First-principles data

Calculations on InGa6As3Sb4 (space group Imm2) with r2SCAN meta-GGA yield a theoretical energy gap between occupied and unoccupied states of 0.182 eV.
With r2SCAN meta-GGA, we obtain for a substitutional vanadium impurity at the scandium site in thortveitite (Sc2Si2O7) (1 out of 8) a theoretical energy gap between occupied and unoccupied states of 1.064 eV.
With HSE06 hybrid DFT, we obtain for a substitutional gallium impurity at the cadmium site (Ga(Cd)) (3-fold site) in Cd3Tl2Sb3 (space group P-1) (1 out of 12) a theoretical energy gap between occupied and unoccupied states of 0.000 eV.
With vdW-DF3-opt2, we obtain for La4Zn3Bi8 (space group Fmm2) a theoretical energy gap between occupied and unoccupied states of 0.000 eV.
Calculations on a substitutional tantalum impurity at the niobium site (Ta(Nb)) (site 3 of 6) in Nb3S5 (space group P1) (1 out of 12) with HSE06 hybrid DFT yield a theoretical energy gap between occupied and unoccupied states of 0.000 eV.
With GFN1-xTB (tight binding), we obtain for a neutral germanium monovacancy (V(Ge)) (site 4 of 10) in SnGe10Si (space group Cm) (supercell size: 36 atoms) a theoretical energy gap between occupied and unoccupied states of 0.000 eV.
With DFT-LDA, we obtain for a neutral magnesium monovacancy (V(Mg)) in MgSn2O3 (space group Pmmn) (supercell size: 24 atoms) a theoretical energy gap between occupied and unoccupied states of 0.000 eV.
With rev-vdW-DF2, we obtain for a neutral tellurium antisite on the antimony site (Te(Sb)) in Bi2Sb2Te3 (space group R-3m) (supercell size: 28 atoms) a theoretical energy gap between occupied and unoccupied states of 0.000 eV.
Calculations on a substitutional rhodium impurity at the tin site (Rh(Sn)) in L12 Pd3Sn (1 out of 8) with AM05 yield a theoretical energy gap between occupied and unoccupied states of 0.000 eV.
With sX-LDA, we obtain for a neutral aluminum interstitial (Al(i)) in In2Al4P5Sb (space group P3m1) (supercell size: 36 atoms) a theoretical energy gap between occupied and unoccupied states of 0.000 eV.
Calculations on Na2SVO4F3 (space group P-1) with HSE06 hybrid DFT yield a theoretical energy gap between occupied and unoccupied states of 3.321 eV and a maximum site-projected spin moment of 1.641 μ_B.
Calculations on a neutral aluminum antisite on the phosphorus site (Al(P)) (site 3 of 6) in In3GaAl2P6 (space group Pm) (supercell size: 24 atoms) with DFT (PBEsol) yield a theoretical energy gap between occupied and unoccupied states of 0.000 eV.
Calculations on a substitutional tungsten impurity at the aluminum site (W(Al)) in Ti3Al (space group P6_3/mmc) (1 out of 6) with rev-vdW-DF2 yield a theoretical energy gap between occupied and unoccupied states of 0.000 eV.
With PBEsol+U, we obtain for a substitutional sulfur impurity at the oxygen site (S(O)) (2-fold site) in Sc2V2O7 (space group C2/m) (dopant: S, 3.57%) a theoretical energy gap between occupied and unoccupied states of 0.719 eV.
With TPSS, we obtain for a neutral Si vacancy (4-fold site) in HfTiNi2Si2 (space group R3m) (24-atom cell) a theoretical energy gap between occupied and unoccupied states of 0.017 eV.
Calculations on a substitutional lead impurity at the antimony site (Pb(Sb)) in BaSrAgSb (space group F-43m) (1 out of 8) with AM05 yield a theoretical energy gap between occupied and unoccupied states of 0.000 eV.
With LAK, we obtain for Pb substituting for Au in RbKAuP (space group P21/m) (1 in 8) a theoretical energy gap between occupied and unoccupied states of 0.000 eV.
With SOGGA, we obtain for a neutral germanium interstitial (Ge(i)) in stannite-type Cu2HgGeTe4 (supercell size: 32 atoms) a theoretical energy gap between occupied and unoccupied states of 0.000 eV.
With HSE06+D3(BJ), we obtain for a substitutional bromine impurity at the selenium site (Br(Se)) (site 2 of 4) in InGaSe2 (space group P-6m2) (1 out of 24) a theoretical energy gap between occupied and unoccupied states of 0.000 eV.
With DFT-LDA, we obtain for a substitutional niobium impurity at the tungsten site (Nb(W)) (next to 6 Te) in W2STe3 (space group P-3m1) (dopant: Nb, 25%) (remark: doubtful: the moment doesn't fit the electron count, so bands are partly filled on this k-mesh) a theoretical energy gap between occupied and unoccupied states of 0.000 eV.
With HSE06 hybrid DFT, we obtain for a substitutional lead impurity at the bismuth site (Pb(Bi)) (site 2 of 3) in BaSrMg2Bi4 (space group I4mm) (1 out of 20) (remark: doubtful: the moment doesn't fit the electron count, so bands are partly filled on this k-mesh) a theoretical energy gap between occupied and unoccupied states of 0.000 eV, a net spin magnetic moment per cell of 0.500 μ_B and a maximum site-projected spin moment of 0.032 μ_B.
With GW (G0W0@r2SCAN), we obtain for a neutral B vacancy (site 1 of 3) in Al2B5N7 (space group Cm) (42-atom cell) a theoretical energy gap between occupied and unoccupied states of 1.423 eV.
Calculations on S substituting for P in TaP (space group I41md) (1 in 18) with HSE06 hybrid DFT yield a theoretical energy gap between occupied and unoccupied states of 0.000 eV.
Calculations on a substitutional gallium impurity at the tin site (Ga(Sn)) (next to 4 Si) in SnGe2Si4 (space group Cm) (1 out of 6) with r2SCAN+SOC yield a theoretical energy gap between occupied and unoccupied states of 0.000 eV.
With r2SCAN meta-GGA, we obtain for a neutral aluminum monovacancy (V(Al)) (site 2 of 3) in Ga3Al3As5Sb (space group Pm) (supercell size: 24 atoms) a theoretical energy gap between occupied and unoccupied states of 0.000 eV.
Calculations on a substitutional niobium impurity at the molybdenum site (Nb(Mo)) in W3MoSe4Te4 (space group P-6m2) (1 out of 4) with rVV10 yield a theoretical energy gap between occupied and unoccupied states of 0.000 eV.
With DFT-LDA, we obtain for a substitutional iridium impurity at the strontium site (Ir(Sr)) (10-fold site) in palmierite-type Sr3V2O8 (1 out of 6) a theoretical energy gap between occupied and unoccupied states of 0.000 eV.
With DD-r2SCANH, we obtain for a neutral F interstitial in RbLiSiF6 (space group P312) (27-atom cell) a theoretical energy gap between occupied and unoccupied states of 9.584 eV, a net spin magnetic moment per cell of 1 μ_B and a maximum site-projected spin moment of 0.861 μ_B.
With sX-LDA, we obtain for Cd4Hg3Se3Te4 (space group Cm) a theoretical energy gap between occupied and unoccupied states of 0.159 eV.
Calculations on a neutral P vacancy (next to 3 Ga and 1 In) in InGa2P2Sb (space group Cm) (36-atom cell) with DFT-LDA yield a theoretical energy gap between occupied and unoccupied states of 0.000 eV.
With AM05, we obtain for a substitutional phosphorus impurity at the nitrogen site (P(N)) (site 1 of 4) in Sc7AlN8 (space group Pmmm) (1 out of 16) a theoretical energy gap between occupied and unoccupied states of 0.000 eV.
With HSE06 hybrid DFT, we obtain for a neutral tantalum antisite on the arsenic site (Ta(As)) (8-fold site) in TaAs2 (space group C2/m) (supercell size: 36 atoms) a theoretical energy gap between occupied and unoccupied states of 0.127 eV.